| crystal | system | functional | remark | stable charge with the Fermi level at the VBM of Al0.25Ga0.75N [e] | stable charge with the Fermi level at the CBM of Al0.25Ga0.75N [e] |
|---|---|---|---|---|---|
| interstitial H near the Si₃N₄/Al₀.₂₅Ga₀.₇₅N interfaces on both polar faces | 3.6 Å into the Al0.25Ga0.75N from interface 1, the metal face, (0001), of Al0.25Ga0.75N against Si3N4, bonded to 1 N at charge +1, bonded to 1 Al + 2 Ga at charge -1 | HISS | one site in one model; shallow levels aren't counted; its depth differs with its charge | 1 | -1 |
| Al3≡N• dangling bond near the Al₂O₃/Al₀.₂₅Ga₀.₇₅N(0001) interface | interface 2 (Al₂O₃ on N-polar Al₀.₂₅Ga₀.₇₅N(0001̄)), 1.3 Å into the Al₀.₂₅Ga₀.₇₅N | HISS | one site in one model; shallow levels aren't counted | 1 | -1 |